Simulation summary

| compound | system | functional | remark | log10 of the rate constant for non-dissociative desorption in s⁻¹ at 150 °C |
|---|---|---|---|---|
| amorphous HfO2 with 6.7 OH per nm² | trichloro(cyclopentadienyl)hafnium adsorbed on a full inhibitor layer of aniline (bound by aniline + OH* → C6H6N* + H2O; 4.2 per nm²), 1.19 nm² cell | transition-state theory on r2SCAN+rVV10 | not checked against measurements; one patch of a glass that a learned potential made; with estimated vibrations | 12.0 |